Calculated properties

According to rev-vdW-DF2, AgAuBr4 (space group C2/c) has an enthalpy of formation of -0.18 eV per atom.

According to r2SCAN, KBa$_{2}$Cd$_{3}$Pb$_{3}$ (space group P6$_{3}$/mcm, No. 193) has an enthalpy of formation of -0.44 eV per atom.

At the r2SCAN+rVV10 level, delafossite AgRhO$_{2}$ (space group R$\bar{3}$m, No. 166) shows an enthalpy of formation of -0.74 eV per atom.

According to r2SCAN, Tl3BSe3 (space group P21/m) has an enthalpy of formation of -0.40 eV per atom.

At the r2SCAN level, BaGe$_{6}$ (space group R$\bar{3}$c, No. 167) shows an enthalpy of formation of -0.13 eV per atom.

According to PBE, CaZr2Zn6 (space group P6/mmm) has an enthalpy of formation of -0.33 eV per atom.

At the PBEsol level, Os$_{2}$ReO$_{6}$ (space group P4$_{2}$/mnm, No. 136) shows an enthalpy of formation of -1.09 eV per atom.

At the HSE06 level, Ba$_{3}$MgSi$_{2}$O$_{8}$ (space group P$\bar{3}$m1, No. 164) shows an enthalpy of formation of -3.05 eV per atom.

According to PBE, Mg$_{2}$PtH (space group I4/mcm, No. 140) has an enthalpy of formation of -0.50 eV per atom.

At the PBE level, TaWC$_{2}$ (space group R$\bar{3}$m, No. 166) shows an enthalpy of formation of -0.16 eV per atom.

At the r2SCAN+U level, Mn2TiTcO6 (space group R-3) shows an enthalpy of formation of -2.35 eV per atom.

According to r2SCAN, CaFe$_{2}$SiO$_{6}$ (space group C2, No. 5) has an enthalpy of formation of -2.46 eV per atom.

At the r2SCAN+rVV10 level, GaH$_{2}$Br$_{5}$ (space group P1, No. 1) shows an enthalpy of formation of -0.57 eV per atom.

At the r2SCAN+rVV10 level, CsZnAuSe$_{2}$ (space group Cmme, No. 67) shows an enthalpy of formation of -0.87 eV per atom.

According to r2SCAN+rVV10, calcium diantimonide (CaSb$_{2}$) (space group P2$_{1}$/m, No. 11) has an enthalpy of formation of -0.73 eV per atom.

In experiments on MoO2 (P42/mnm), the formation enthalpy is -130 kcal/mol (tetragonal, TiO2 type, 298 K). At the r2SCAN+U level, tetragonal molybdenum dioxide shows an enthalpy of formation of -2.05 eV per atom.

According to HSEsol, RbZnP (space group P6$_{3}$/mmc, No. 194) has an enthalpy of formation of -0.48 eV per atom.

At the r2SCAN+U level, ZnMnGeO$_{4}$ (space group Pnma, No. 62) shows an enthalpy of formation of -1.90 eV per atom.

At the PBE level, Cs3AgSn4 (space group Pmmn) shows an enthalpy of formation of -0.30 eV per atom.

At the r2SCAN+U level, Mn$_{9}$O$_{8}$Cl$_{2}$ (space group P$\bar{4}$m2, No. 115) shows an enthalpy of formation of -1.88 eV per atom.

At the r2SCAN level, gallium vanadate (GaVO$_{4}$) (space group C2/m, No. 12) shows an enthalpy of formation of -2.31 eV per atom.

According to r2SCAN+rVV10, AgHgSCl (space group Pbam, No. 55) has an enthalpy of formation of -0.49 eV per atom.

According to r2SCAN+U, NiMn$_{2}$TiO$_{6}$ (space group R3, No. 146) has an enthalpy of formation of -2.23 eV per atom.

According to r2SCAN, GdNi$_{4}$Au (space group F$\bar{4}$3m, No. 216) has an enthalpy of formation of -0.32 eV per atom.

At the r2SCAN+rVV10 level, CsAgBr$_{2}$ (space group P4/nmm, No. 129) shows an enthalpy of formation of -1.25 eV per atom.

At the r2SCAN+rVV10 level, AlSiTe3 (space group R-3) shows an enthalpy of formation of -0.33 eV per atom.

According to r2SCAN+rVV10, BeScSiO$_{4}$(OH) (space group P2$_{1}$/c, No. 14) has an enthalpy of formation of -2.97 eV per atom.

According to r2SCAN, SrCa$_{3}$Mg$_{2}$P$_{4}$ (space group P2$_{1}$, No. 4) has an enthalpy of formation of -1.20 eV per atom.

In experiments on MoS2 (P63/mmc), the formation enthalpy is -275.4 kJ/mol (298 K). At the PBE level, MoS2 (space group P31m) shows an enthalpy of formation of -0.68 eV per atom.

According to r2SCAN+rVV10, Si$_{2}$H$_{6}$S (space group Pnn2, No. 34) has an enthalpy of formation of -0.13 eV per atom.

According to r2SCAN, cobalt dioxide (CoO$_{2}$) (space group I4/m, No. 87) (non-spin-polarized) has an enthalpy of formation of -1.03 eV per atom.

At the r2SCAN+rVV10 level, SrPdCl$_{4}$ (space group I4/mcm, No. 140) shows an enthalpy of formation of -1.79 eV per atom.